Relaxed structures from a DFT study of these cases:
- bulk polar (Pca21) Hf0.5Zr0.5O2; ordered alloy, stress-free
- bulk rock-salt TiN; stress-free
- a shorted capacitor of polar (Pca21) Hf0.5Zr0.5O2 (001) between Ti-ended TiN(111) electrodes; 8 cation planes thick, ordered alloy, rock-salt TiN strained to fit the film, abrupt single-domain model

They can include metastable forms, forms that only their symmetry keeps from distorting, and reference structures, such as a clean host or a free molecule. Many lattices were held, and may come from another functional. Learned potentials proposed many of the starting structures, and made any amorphous part.

A periodic stack of film and electrode (3 H, 24 Hf, 30 N, 96 O, 40 Ti and 24 Zr atoms), relaxed in r2SCAN+rVV10 with its third lattice vector free:
217
Lattice="5.2453 0 0 0.0046 15.1053 0 1.1274 -0.4849 30.0907" pbc="T T T"
Hf 5.198 9.881 0.039
Zr 2.58 12.534 0.072
O 3.462 5.877 0.649
O 0.81 1.476 0.702
O 0.831 6.554 0.719
O 3.43 0.783 0.797
O 3.474 10.917 0.787
O 0.835 11.515 0.773
O 4.095 3.448 1.057
O 1.461 3.897 1.064
O 4.109 8.504 1.125
O 1.454 13.931 1.125
O 1.471 8.921 1.232
O 4.13 13.556 1.2
Hf 0.211 2.495 2.438
Zr 2.838 4.867 2.434
Hf 0.244 7.548 2.499
Zr 2.851 9.896 2.539
Hf 0.226 12.574 2.506
Zr 2.847 14.924 2.525
O 4.602 0.834 3.227
O 1.954 1.528 3.171
O 4.606 5.848 3.158
O 1.981 6.556 3.176
O 4.634 10.876 3.229
O 2 11.61 3.197
O 3.894 3.488 3.664
O 1.253 3.88 3.668
O 3.925 8.5 3.724
O 3.919 13.544 3.745
O 1.264 13.949 3.727
O 1.28 8.91 3.76
Zr 2.508 2.499 4.992
Hf 5.131 4.839 4.978
Zr 2.513 7.523 5.035
Hf 5.14 9.871 5.04
Zr 2.519 12.566 5.044
Hf 5.136 14.917 5.025
O 3.362 0.777 5.674
O 0.749 1.512 5.707
O 3.375 5.801 5.663
O 0.735 6.54 5.69
O 3.368 10.834 5.686
O 0.744 11.578 5.717
O 4.088 3.462 6.234
O 1.44 3.881 6.234
O 4.082 8.491 6.273
O 1.439 8.902 6.281
O 4.087 13.538 6.273
O 1.441 13.948 6.266
Hf 5.477 2.518 7.528
Zr 2.853 4.847 7.535
Hf 5.475 7.535 7.548
Hf 5.476 12.58 7.548
Zr 2.851 14.932 7.549
Zr 2.852 9.877 7.561
O 4.629 0.803 8.206
O 1.994 1.553 8.195
O 4.624 5.823 8.212
O 2.005 6.58 8.177
O 4.629 10.863 8.223
O 2.005 11.615 8.19
O 3.928 3.467 8.786
O 1.282 3.892 8.791
O 3.931 8.498 8.803
O 1.285 8.914 8.804
O 3.931 13.547 8.79
O 1.286 13.956 8.79
Zr 2.505 2.515 10.075
Hf 5.12 4.834 10.071
Zr 2.507 7.523 10.081
Hf 5.134 9.86 10.071
Zr 2.524 12.566 10.064
Hf 5.141 14.92 10.055
O 3.354 0.767 10.69
O 0.733 1.529 10.737
O 3.343 5.783 10.7
O 0.711 6.568 10.705
O 3.366 10.83 10.717
O 0.736 11.591 10.713
O 4.062 3.455 11.337
O 1.42 3.891 11.337
O 4.071 8.491 11.331
O 1.426 8.916 11.334
O 4.086 13.54 11.308
O 1.442 13.95 11.304
Hf 5.484 12.573 12.55
Zr 2.845 -0.166 12.569
Hf 5.481 2.529 12.597
Zr 2.848 4.854 12.628
Hf 5.468 7.519 12.59
Zr 2.86 9.863 12.601
O 4.647 0.777 13.208
O 2.01 1.56 13.223
O 4.66 5.766 13.191
O 2.025 6.627 13.158
O 4.659 10.85 13.237
O 2.022 11.626 13.191
O 3.95 13.538 13.829
O 1.296 13.94 13.825
O 3.943 3.431 13.888
O 1.285 3.894 13.891
O 3.938 8.473 13.862
O 1.293 8.923 13.871
Zr 2.55 12.564 15.048
Hf 5.129 -0.181 15.057
Hf 5.065 4.806 15.145
Zr 2.439 7.533 15.128
Hf 5.102 9.836 15.101
Zr 2.492 2.51 15.151
O 3.256 5.741 15.544
O 0.647 6.587 15.617
O 3.364 10.826 15.638
O 3.381 0.775 15.704
O 0.72 1.52 15.732
O 0.813 11.539 15.795
O 1.321 3.883 16.446
O 3.957 8.477 16.393
O 4.094 13.555 16.397
O 1.422 13.961 16.352
O 3.948 3.421 16.498
O 1.287 8.973 16.477
Hf 5.558 12.564 17.5
Zr 2.857 -0.242 17.615
Hf 5.488 2.492 17.624
Zr 2.726 4.96 17.61
Hf 5.389 7.475 17.589
Zr 2.879 9.798 17.655
O 4.623 5.643 17.976
O 2.046 6.851 17.969
O 4.069 11.349 18.134
O 1.826 1.361 18.19
O 4.425 0.997 18.631
H 4.463 8.937 18.571
O 1.334 11.308 18.853
H 3.484 13.457 19.009
H 3.488 3.81 19.215
Ti 4.53 5.505 20.039
Ti 1.905 6.97 20.039
Ti 4.531 11.432 20.121
Ti 1.878 13.047 20.12
Ti 4.477 14.57 20.147
Ti 1.828 0.961 20.184
Ti 4.452 2.422 20.292
Ti 1.841 3.977 20.294
Ti 4.477 8.454 20.278
Ti 1.859 10.021 20.302
N 5.386 0.945 21.337
N 2.709 2.442 21.315
N 5.324 3.965 21.336
N 2.762 5.473 21.335
N 5.385 6.962 21.336
N 5.352 9.984 21.325
N 2.787 11.512 21.291
N 5.364 13.004 21.262
N 2.738 14.553 21.319
N 2.736 8.46 21.358
Ti 3.613 13.03 22.449
Ti 3.608 0.95 22.516
Ti 1.022 2.456 22.538
Ti 3.624 3.964 22.544
Ti 0.985 5.482 22.495
Ti 3.596 6.939 22.505
Ti 1.007 8.469 22.524
Ti 3.661 10 22.543
Ti 1.019 11.513 22.49
Ti 0.994 14.53 22.487
N 1.857 0.943 23.747
N 1.877 9.991 23.746
N 4.504 11.517 23.713
N 1.874 13.03 23.722
N 4.49 14.534 23.726
N 4.48 2.449 23.769
N 1.866 3.967 23.773
N 4.495 5.469 23.764
N 1.87 6.959 23.765
N 4.496 8.468 23.755
Ti 5.348 13.024 24.946
Ti 5.365 0.94 24.983
Ti 2.728 2.441 25.027
Ti 5.352 3.957 25.017
Ti 2.742 5.465 25.02
Ti 5.376 6.972 25.017
Ti 2.764 8.48 24.994
Ti 5.367 9.991 24.983
Ti 2.749 11.521 24.961
Ti 2.744 14.538 24.966
N 3.65 10.006 26.136
N 1.03 11.506 26.116
N 3.602 13.019 26.138
N 3.593 0.936 26.183
N 1.01 2.46 26.206
N 3.633 3.94 26.246
N 6.221 5.475 26.214
N 3.613 6.97 26.206
N 0.989 8.474 26.206
N 6.203 14.54 26.17
Ti 1.922 9.993 27.229
Ti 4.538 11.502 27.213
Ti 1.85 13.033 27.245
Ti 1.792 0.936 27.321
Ti 4.533 2.389 27.298
Ti 1.884 3.99 27.287
Ti 4.494 5.461 27.346
Ti 4.443 8.501 27.337
Ti 4.388 14.522 27.304
Ti 1.89 6.971 27.366
O 5.445 10.073 28.407
O 2.823 11.542 28.395
O 5.346 0.802 28.554
O 5.243 13.055 28.623
O 2.567 14.471 28.568
O 2.567 8.566 28.678
Hf 6.22 14.503 30.026
Zr 3.677 1.943 30.065
Hf 6.298 4.446 30.079
Zr 3.645 7.035 30.063

A periodic stack of film and electrode (3 H, 24 Hf, 30 N, 96 O, 40 Ti and 24 Zr atoms), relaxed in r2SCAN+rVV10 with its third lattice vector free:
217
Lattice="5.2453 0 0 0.0046 15.1053 0 1.116 0.8308 29.9568" pbc="T T T"
Hf 5.171 5.018 0.018
O 3.474 0.942 0.726
O 3.495 6.028 0.736
O 0.901 11.657 0.657
O 0.813 1.604 0.819
O 0.872 6.575 0.819
O 4.076 3.569 1.047
O 3.548 11.052 0.952
O 1.5 14.083 0.992
O 4.066 8.619 1.135
O 1.401 9.077 1.147
O 4.151 13.645 1.104
O 1.453 3.975 1.164
Zr 2.803 5.024 2.427
Hf 0.192 12.598 2.392
Zr 2.801 15.028 2.422
Hf 0.169 2.633 2.479
Hf 0.193 7.663 2.462
Zr 2.824 9.97 2.517
O 4.536 0.961 3.222
O 1.908 1.59 3.214
O 4.579 5.991 3.23
O 1.937 6.66 3.242
O 1.921 11.649 3.214
O 4.577 11.025 3.318
O 1.188 14.006 3.632
O 3.84 3.623 3.666
O 1.21 3.974 3.716
O 3.883 8.617 3.739
O 1.222 8.995 3.747
O 3.838 13.672 3.674
Hf 5.105 15.005 4.948
Zr 2.483 2.587 4.974
Hf 5.105 4.954 4.986
Zr 2.486 7.628 5.027
Hf 5.116 9.979 5.034
Zr 2.492 12.654 4.967
O 3.363 0.893 5.706
O 0.727 1.57 5.728
O 3.359 5.933 5.723
O 3.358 10.967 5.74
O 0.734 6.612 5.774
O 0.752 11.64 5.776
O 4.071 3.573 6.227
O 1.426 3.949 6.243
O 4.081 13.642 6.238
O 1.433 14.026 6.217
O 4.068 8.61 6.286
O 1.429 8.99 6.288
Hf 5.432 2.593 7.504
Zr 2.801 4.942 7.515
Hf 5.444 7.644 7.541
Zr 2.815 10.005 7.546
Hf 5.449 12.681 7.519
Zr 2.816 15.018 7.501
O 1.943 1.61 8.221
O 4.552 0.925 8.271
O 4.561 5.972 8.27
O 1.938 6.642 8.275
O 4.582 11 8.282
O 1.951 11.695 8.263
O 3.868 3.588 8.757
O 1.225 3.962 8.768
O 3.883 8.633 8.815
O 1.239 9.004 8.82
O 3.878 13.657 8.793
O 1.235 14.048 8.784
Zr 2.495 2.561 10.041
Hf 5.12 4.95 10.02
Zr 2.5 7.64 10.067
Hf 5.113 9.981 10.066
Zr 2.488 12.688 10.071
Hf 5.086 15.007 10.059
O 0.698 1.599 10.74
O 3.373 0.914 10.841
O 3.385 5.962 10.785
O 3.375 10.98 10.806
O 0.748 11.65 10.794
O 0.759 6.605 10.852
O 4.066 3.605 11.253
O 1.426 3.961 11.293
O 1.406 14.036 11.326
O 4.095 8.617 11.36
O 1.45 8.995 11.359
O 4.049 13.654 11.357
Hf 5.417 2.626 12.522
Zr 2.815 4.956 12.549
Hf 5.493 7.655 12.608
Zr 2.86 9.991 12.613
Hf 5.448 12.658 12.573
Zr 2.788 14.979 12.694
O 1.87 1.627 13.158
O 1.961 11.675 13.342
O 4.575 6.001 13.381
O 1.947 6.615 13.417
O 4.618 10.949 13.372
O 4.452 1.068 13.532
O 3.91 3.615 13.733
O 1.286 3.932 13.823
O 1.154 14.041 13.829
O 3.968 8.586 13.911
O 1.342 9.015 13.916
O 3.951 13.527 13.876
Zr 2.566 2.39 14.958
Hf 5.167 4.903 15.045
Hf 5.12 9.936 15.148
Zr 2.419 12.792 15.111
Zr 2.522 7.649 15.193
Hf 4.812 14.993 15.177
O 0.967 1.283 15.975
O 3.815 11.305 16.045
O 3.888 3.77 16.136
O 1.226 6.211 16.086
O 3.867 6.288 16.128
O 1.168 11.317 16.088
O 1.286 3.68 16.342
O 0.969 13.79 16.317
O 3.88 8.795 16.431
O 3.731 1.31 16.465
O 1.21 8.782 16.45
O 3.702 13.769 16.588
Zr 2.223 15.186 17.238
Hf 5.116 2.671 17.426
Zr 2.56 5.007 17.442
Hf 5.207 7.365 17.401
Hf 5.108 12.359 17.43
Zr 2.564 10.105 17.544
O 0.864 1.352 18.694
O 3.41 3.04 18.676
O 0.79 10.783 18.684
O 3.437 12.025 18.697
O 0.761 13.619 18.848
O 3.344 15.128 18.947
Ti 4.262 4.59 19.925
Ti 1.711 3.085 19.98
Ti 1.607 6.141 19.982
Ti 4.279 10.591 20.03
Ti 4.206 1.547 20.077
Ti 4.21 7.607 20.081
Ti 1.564 9.174 20.071
Ti 1.677 12.109 20.076
Ti 4.238 13.63 20.113
Ti 1.589 15.129 20.141
N 5.138 3.072 21.111
N 2.504 4.603 21.123
N 5.117 6.111 21.101
N 2.458 7.636 21.113
N 2.488 1.56 21.174
N 5.089 9.112 21.182
N 2.51 10.611 21.203
N 5.14 12.117 21.181
N 2.494 13.63 21.218
N 5.095 15.142 21.207
Ti 6 1.561 22.344
Ti 3.355 3.092 22.32
Ti 5.961 4.6 22.287
Ti 3.366 6.094 22.305
Ti 6.001 7.601 22.34
Ti 3.366 9.118 22.365
Ti 5.98 10.615 22.4
Ti 3.368 12.115 22.389
Ti 6.002 13.629 22.392
Ti 3.389 15.153 22.371
N 4.241 4.594 23.549
N 4.231 1.579 23.578
N 1.608 3.089 23.553
N 1.62 6.106 23.56
N 4.245 7.616 23.591
N 1.624 9.118 23.622
N 4.254 10.612 23.633
N 1.631 12.112 23.625
N 4.253 13.625 23.616
N 1.618 15.156 23.597
Ti 2.461 1.571 24.829
Ti 5.109 3.068 24.789
Ti 2.485 4.603 24.776
Ti 5.104 6.099 24.801
Ti 2.494 7.614 24.833
Ti 2.504 13.647 24.823
Ti 5.102 15.17 24.827
Ti 5.122 9.115 24.884
Ti 2.544 10.607 24.881
Ti 5.134 12.121 24.87
N 5.976 4.572 25.95
N 5.949 1.592 25.982
N 3.324 3.071 26.011
N 3.378 6.11 25.979
N 6.035 13.654 26.005
N 3.367 15.152 26.02
N 6.032 7.608 26.061
N 3.399 9.108 26.075
N 6.006 10.622 26.083
N 3.392 12.127 26.06
Ti 4.238 1.558 27.116
Ti 1.524 3.083 27.134
Ti 4.238 4.604 27.075
Ti 1.635 6.041 27.05
Ti 4.288 7.557 27.117
Ti 4.296 13.631 27.118
Ti 1.604 15.204 27.061
Ti 1.69 9.144 27.226
Ti 1.617 12.142 27.156
Ti 4.278 10.63 27.295
H 2.581 7.483 28.219
H 2.525 13.788 28.162
O 5.001 3.083 28.349
O 5.166 5.948 28.279
H 2.432 10.671 28.304
O 2.411 1.596 28.394
O 5.114 15.201 28.384
O 2.413 4.581 28.459
O 5.285 12.305 28.473
Zr 3.563 3.349 29.883
Zr 3.621 8.527 29.925
Hf 6.213 10.863 29.869
Zr 3.763 13.363 29.877
Hf 6.307 15.927 29.944
